With r²SCAN+D4, we obtain for the (0001) Li2TeCl6 surface in P-31m, trigonal a surface energy σ of 0.07 J m⁻².
Calculations on the (-1 2 2) K3In2Te4 surface in P-1, triclinic with DFT (r2SCAN) yield a surface energy σ of 0.19 J m⁻².
With DFT (LDA), we obtain for the (001) surface of B19 MoIr in Pmma a surface energy σ of 2.95 J m⁻².
Calculations on the (10-11) NiAs-type RhTe surface with r²SCAN+rVV10 yield a surface energy σ of 0.65 J m⁻².
With DFT (r2SCAN), we obtain for the (0 1 0) Y2MgNi2 surface in Cmmm, orthorhombic (spin-paired calculation) a surface energy σ of 0.91 J m⁻².
With r²SCAN+rVV10, we obtain for the (010) surface of LuTe3 in Cmcm a surface energy σ of 0.19 J m⁻².
Calculations on the (1 1 1) LaCuSb2 surface in P4/nmm, tetragonal with DFT (r2SCAN) yield a surface energy σ of 0.80 J m⁻².
Calculations on the (001) surface of Sr15HgCo8Nb8O48 in I-4 (no spin) with r²SCAN+U yield a surface energy σ of 1.33 J m⁻².
With DFT (r2SCAN), we obtain for the (10-10) surface of Ta5Si3N in P63/mcm a surface energy σ of 2.48 J m⁻².
With r²SCAN+U, we obtain for the (1 1 0) surface of yttrium iron garnet (Y3Fe5O12) a surface energy σ of 1.86 J m⁻².
With DFT (r2SCAN), we obtain for the (10-13) LuNiP surface in P63/mmc, hexagonal (spin-paired calculation) a surface energy σ of 1.75 J m⁻².
Calculations on the (1 0 3) La3Ta2N6 surface in I4/mmm, tetragonal with DFT (r2SCAN) yield a surface energy σ of 1.49 J m⁻².
With DFT (r2SCAN), we obtain for the (10-10) surface of Ti2W in P-3m1 a surface energy σ of 2.33 J m⁻².
With DFT (r2SCAN), we obtain for the (10-11) hexagonal NbSi2 surface a surface energy σ of 1.94 J m⁻².
Calculations on the (201) surface of Hf5TiN5 in C2/m with DFT (r2SCAN) yield a surface energy σ of 2.03 J m⁻².
Calculations on the (0 0 1) Li6Ba2Mg surface in C2/m, monoclinic with r²SCAN+rVV10 yield a surface energy σ of 0.45 J m⁻².